DLPNO-CCSD(T)/CBS//B3LYP-D4 plus ωB97M-V/SMD solvation predicts that Si–Ge bond cleavage in SiH2F-GeH3 (a cluster model of SiGe) by F⁻ in aqueous solution (3 extra explicit H2O, [etchant] = 1 M, associative pathway) (remark: this method missed its lab check) has a free energy of the second transition state (Si–Ge bond breaking) relative to the isolated reactants at 25 °C of 34.9 kJ/mol and a ΔG of the second intermediate vs. separated reactants (bond broken, new group bound to the center, 25 °C) of 31.1 kJ/mol.
r2SCAN+rVV10//rev-vdW-DF2 gives SiHCl2 adsorbed on Si-terminated Mo3Si(110) precovered with 3.7 N(CH3)2 per nm² (1.35 nm² cell) (remark: the same calculation in rev-vdW-DF2 missed its lab check on clean surfaces; the search may have missed a lower arrangement of the layer) an energy of formation from HCl(g), SiH4(g) and H2(g) of -2.69 eV and a change in adsorbate binding energy from the clean surface (positive = weakened, negative = strengthened) of 0.21 eV.